First-principles data

formula  case  method  remark  result
F-modified MgO(100) (O → 2 F, 5.7 per nm²), initially bare  recoil ejection of Mg from the surface, one trajectory following a 13.44 eV push of Mg directly away from the surface along its normal, 1 Mg-O and 4 Mg-F bonds holding it, 0.16 Å beneath the uppermost atom, 1.41 nm² cell at 0 K  r2SCAN molecular dynamics  -  rise in potential energy 5.29 fs into the simulation 1.01 eV; rise in potential energy 10.91 fs into the simulation 3.04 eV; rise in potential energy 16.14 fs into the simulation 5.01 eV; rise in potential energy 23.41 fs into the simulation 6.94 eV; rise in potential energy 32.16 fs into the simulation 8.44 eV; rise in potential energy 40.87 fs into the simulation 9.63 eV
originally bare monoclinic HfO2(-111) to which HBr has been added at 0.8 per nm²  recoil ejection of H from the surface, H atom 0.39 Å below the topmost atom, with 1 H-O bond to the surface, 5.704 eV recoil along the outward surface normal, 1.31 nm² cell, 0 K, single trajectory  r2SCAN molecular dynamics  -  rise in potential energy 1.74 fs into the simulation 2.02 eV; rise in potential energy 4.18 fs into the simulation 4.22 eV; rise in potential energy 9.28 fs into the simulation 5.20 eV; rise in potential energy 18.51 fs into the simulation 5.27 eV
rearranged form of amorphous Al2O3 with OH, then modified (added HF: 1.8 per nm²)  recoil ejection of AlF2 from the surface, kick along the outward normal to the group AlF2 as a whole, which has 2 Al-O bonds to the surface and whose Al lies 1.68 Å below the highest atom, 1.11 nm² cell at 0 K, one trajectory after a recoil of 18.77 eV  r2SCAN molecular dynamics  may be off, as the trajectory didn't conserve energy well; a learned potential made the glass  rise in potential energy 62.96 fs into the simulation 10.62 eV; rise in potential energy 76.46 fs into the simulation 11.36 eV; rise in potential energy 94.43 fs into the simulation 11.90 eV; rise in potential energy 141.91 fs into the simulation 10.54 eV; rise in potential energy 256.81 fs into the simulation 11.64 eV
rearranged form of bare β-Ga2O3(010), then modified (O replaced by 2 Cl: 0.7 per nm²)  recoil ejection of Cl from the surface, one trajectory with 5.854 eV imparted along the outward normal to the topmost atom, Cl, held to the surface by 2 Cl-Ga bonds, 1.37 nm² surface cell at 0 K  r2SCAN molecular dynamics  -  rise in potential energy 9.45 fs into the simulation 0.71 eV; rise in potential energy 20.18 fs into the simulation 1.79 eV; rise in potential energy 32.43 fs into the simulation 2.69 eV; rise in potential energy 44.01 fs into the simulation 3.23 eV; rise in potential energy 59.67 fs into the simulation 3.66 eV; rise in potential energy 77.21 fs into the simulation 3.97 eV
initially bare Al(111), then modified (added F: 3.6 per nm²)  recoil ejection of AlF from the surface, kick along the outward normal to the group AlF as a whole with ligands that it shared with its neighbours, which has 8 Al-Al and 1 F-Al bonds to the surface and whose Al lies 3.72 Å below the highest atom, 0.83 nm² cell at 0 K, one trajectory after a recoil of 4.942 eV  r2SCAN molecular dynamics  -  rise in potential energy 155.97 fs into the simulation 3.66 eV; rise in potential energy 208.27 fs into the simulation 3.59 eV
monolayer MoS2  one impact of a neutral 25 eV F atom, impinging along the normal 0.1 Å from the topmost Mo atom, passing 1.77 Å and 1.80 Å from top-layer S atoms, 0 K substrate, depth positive below the host's top atom, negative above  r2SCAN molecular dynamics  one trajectory, not a mean  rise in potential energy 25.1 fs into the simulation 12.05 eV; rise in potential energy 32.8 fs into the simulation 4.06 eV; rise in potential energy 39.5 fs into the simulation 6.99 eV; rise in potential energy 46.4 fs into the simulation 8.67 eV; rise in potential energy 60.6 fs into the simulation 10.58 eV; rise in potential energy 68 fs into the simulation 11.98 eV
HCl-modified (4.1 nm⁻²) reconstructed a-SiO2 surface with free OH  recoil ejection of SiCl2 from the surface, individual trajectory after a 32.21 eV surface-normal kick toward the vacuum on SiCl2 as a whole, linked to the slab by 2 Si–O bonds, its Si located 1.29 Å below the uppermost atom, 1.45 nm² cell at 0 K  r2SCAN molecular dynamics  a learned potential made the glass  rise in potential energy 6.83 fs into the simulation 2.54 eV; rise in potential energy 13.76 fs into the simulation 5.78 eV; rise in potential energy 20.9 fs into the simulation 8.59 eV; rise in potential energy 29.68 fs into the simulation 11.31 eV; rise in potential energy 37.76 fs into the simulation 13.29 eV; rise in potential energy 47.78 fs into the simulation 14.15 eV
initially bare W(110), then modified (added O: 1.2 per nm²)  recoil ejection of WO from the surface, kick along the outward normal to the group WO as a whole with ligands that it shared with its neighbours, which has 10 W-W and 2 O-W bonds to the surface and whose W lies 1.16 Å below the highest atom, 0.85 nm² cell at 0 K, one trajectory after a recoil of 11.56 eV  r2SCAN molecular dynamics  -  rise in potential energy 16.13 fs into the simulation 1.48 eV; rise in potential energy 33.46 fs into the simulation 3.29 eV; rise in potential energy 54.46 fs into the simulation 4.69 eV; rise in potential energy 78.46 fs into the simulation 6.83 eV; rise in potential energy 105.46 fs into the simulation 7.99 eV; rise in potential energy 138.46 fs into the simulation 9.45 eV
(110) surface of molybdenum, initially bare, with 3.6 fluorine atoms added per square nanometer  recoil ejection of Mo from the surface, kick along the outward normal to Mo, 10 Mo-Mo and 1 Mo-F bonds to the surface, 1.43 Å below the highest atom, 0.84 nm² cell at 0 K, one trajectory at 8.331 eV recoil  r2SCAN molecular dynamics  -  rise in potential energy 14.27 fs into the simulation 1.14 eV; rise in potential energy 26.73 fs into the simulation 2.29 eV; rise in potential energy 43.61 fs into the simulation 3.38 eV; rise in potential energy 62.63 fs into the simulation 4.69 eV; rise in potential energy 82.24 fs into the simulation 5.41 eV; rise in potential energy 108.39 fs into the simulation 6.45 eV
AlN(0001) with OH on three in four of the top Al atoms and H2O on the rest  recoil ejection of H from the surface, one trajectory with 6.205 eV imparted along the outward normal to the topmost atom, H, held to the surface by 1 H-O bond, 1.00 nm² surface cell at 0 K  r2SCAN molecular dynamics  -  rise in potential energy 1.64 fs into the simulation 1.79 eV; rise in potential energy 3.81 fs into the simulation 4.11 eV; rise in potential energy 8.42 fs into the simulation 5.23 eV; rise in potential energy 15.3 fs into the simulation 5.38 eV; rise in potential energy 21.46 fs into the simulation 5.43 eV; rise in potential energy 28.45 fs into the simulation 5.43 eV
Si(100)-(2×1), with one H on each dimer atom, then modified (H replaced by Br: 5.1 per nm²)  recoil ejection of SiBr from the surface, kick along the outward normal to the group SiBr as a whole, which has 3 Si-Si bonds to the surface and whose Si lies 2.08 Å below the highest atom, 1.18 nm² cell at 0 K, one trajectory after a recoil of 17.54 eV  r2SCAN molecular dynamics  -  rise in potential energy 9.35 fs into the simulation 0.92 eV; rise in potential energy 19.14 fs into the simulation 2.72 eV; rise in potential energy 29.24 fs into the simulation 4.46 eV; rise in potential energy 39.75 fs into the simulation 5.53 eV; rise in potential energy 52.6 fs into the simulation 6.59 eV; rise in potential energy 64.23 fs into the simulation 7.56 eV
free sheet of graphene  one impact of a neutral 50 eV Ar atom, incident at 55° from the normal, on a line that passes 1.92 Å from C at the top and 1.27 Å from C at the top, slab at 0 K, depths below the host's highest atom, negative above it  r2SCAN molecular dynamics  one trajectory, not a mean  rise in potential energy 126 fs into the simulation 11.38 eV
reconstructed bare β-Si3N4(0001)  one impact of a neutral 25 eV Ne atom, 0° off-normal, 0 K slab, initial line of flight 1.78 Å from N (z = 0.8 Å) and 0.46 Å from Si (z = 1.9 Å), depth z positive into the slab from the outermost host atom  r2SCAN molecular dynamics  one trajectory, not a mean  rise in potential energy 30.4 fs into the simulation 10.20 eV; rise in potential energy 39.2 fs into the simulation 13.25 eV; rise in potential energy 48 fs into the simulation 13.52 eV; rise in potential energy 57.5 fs into the simulation 11.58 eV; rise in potential energy 66.6 fs into the simulation 10.90 eV; rise in potential energy 75.5 fs into the simulation 10.27 eV
Cu(111) without adsorbates  one impact of a neutral 50 eV Ar atom, normal incidence, impact parameters 1.39 and 1.43 Å to two top-layer Cu atoms, slab at 0 K, depth measured from the topmost host atom, positive inward  r2SCAN molecular dynamics  one trajectory, not a mean  rise in potential energy 29.2 fs into the simulation 17.66 eV; rise in potential energy 38.8 fs into the simulation 21.78 eV; rise in potential energy 70.4 fs into the simulation 19.72 eV; rise in potential energy 108.5 fs into the simulation 26.48 eV; rise in potential energy 126.2 fs into the simulation 26.44 eV; rise in potential energy 160.7 fs into the simulation 20.27 eV
chlorine-terminated germanium (100) in the 2×1 reconstruction (one Cl at each end of every dimer)  recoil ejection of GeCl from the surface, one trajectory following a 6.356 eV kick to the entire GeCl group, 25° from the outward normal at a random open azimuth, 3 Ge-Ge bonds to the surface, Ge 2.03 Å beneath the uppermost atom, cell area 1.28 nm², 0 K  r2SCAN molecular dynamics  -  rise in potential energy 18.79 fs into the simulation 1.00 eV; rise in potential energy 36.4 fs into the simulation 2.45 eV; rise in potential energy 61.09 fs into the simulation 3.39 eV; rise in potential energy 91.37 fs into the simulation 3.65 eV; rise in potential energy 122.53 fs into the simulation 3.90 eV; rise in potential energy 158.26 fs into the simulation 4.09 eV
surface-fluorinated bixbyite In2O3(111), 3.4 bridging F nm⁻²  recoil ejection of O from the surface, O atom 0.63 Å below the topmost atom, with 3 O-In bonds to the surface, 6.958 eV recoil along the outward surface normal, 1.78 nm² cell, 0 K, single trajectory  r2SCAN molecular dynamics  -  rise in potential energy 5.99 fs into the simulation 0.87 eV; rise in potential energy 12.8 fs into the simulation 2.97 eV; rise in potential energy 20.12 fs into the simulation 4.60 eV; rise in potential energy 31.84 fs into the simulation 5.37 eV; rise in potential energy 46.86 fs into the simulation 5.92 eV; rise in potential energy 67.73 fs into the simulation 6.12 eV
pristine (100) facet of TiN  one impact of a neutral 35 eV Ar atom, at normal incidence, aim 0.1 Å from the highest Ti, passing 0.10 Å from Ti at depth 0.2 Å and 0.10 Å from N at depth 2.2 Å, slab at T = 0 K, depths relative to the highest host atom (positive below, negative above)  r2SCAN molecular dynamics  one trajectory, not a mean  rise in potential energy 1 fs into the simulation -0.03 eV; rise in potential energy 6 fs into the simulation -0.05 eV; rise in potential energy 11 fs into the simulation -0.02 eV; rise in potential energy 16 fs into the simulation 0.69 eV; rise in potential energy 21.2 fs into the simulation 8.74 eV; rise in potential energy 25.1 fs into the simulation 21.49 eV
dimerized Si0.5Ge0.5(100) (2×1) with one Cl adsorbed on every dimer atom  one impact of a neutral 50 eV Ar atom, incidence angle 75° to the normal, impact parameters 1.96 Å (Cl, 2.0 Å above the top) and 1.78 Å (Cl, 1.9 Å above the top), 0 K, depth zero at the highest host atom, positive inward, negative outward  r2SCAN molecular dynamics  one trajectory, not a mean  rise in potential energy 0.8 fs into the simulation -0.02 eV; rise in potential energy 5 fs into the simulation -0.02 eV; rise in potential energy 9.2 fs into the simulation -0.02 eV; rise in potential energy 13.4 fs into the simulation -0.02 eV; rise in potential energy 17.6 fs into the simulation -0.03 eV; rise in potential energy 21.7 fs into the simulation -0.03 eV
initially bare monoclinic ZrO2(-111), then modified (O replaced by 2 Br: 6.8 per nm²)  recoil ejection of ZrBr3 from the surface, kick along the outward normal to the group ZrBr3 as a whole, which has 3 Zr-Br bonds to the surface and whose Zr lies 2.12 Å below the highest atom, 1.33 nm² cell at 0 K, one trajectory after a recoil of 2.348 eV  r2SCAN molecular dynamics  may be off, as the trajectory didn't conserve energy well  rise in potential energy 545.03 fs into the simulation 1.24 eV; rise in potential energy 701.02 fs into the simulation 0.92 eV
Co(0001) without adsorbates  recoil ejection of Co from the surface, recoil atom: outermost Co, Co–Co bonds to surface: 9, direction: outward normal, recoil energy: 6.708 eV, cell area: 0.63 nm², temperature: 0 K, trajectories: 1  r2SCAN molecular dynamics  -  rise in potential energy 108.7 fs into the simulation 5.55 eV; rise in potential energy 140.84 fs into the simulation 5.77 eV; rise in potential energy 175.39 fs into the simulation 5.99 eV